First-principles data

crystal  theory  E − E_initial [eV]
structure no. 804081 of silicon after addition of 2 carbon and 1 nickel and removal of 1 silicon atom(s)  Ours   (PBEsol)  -0.72
HfO2: monoclinic HfO2 with 1 N and 1 H added, structure 43bf58  Ours   (PBEsol)  -0.40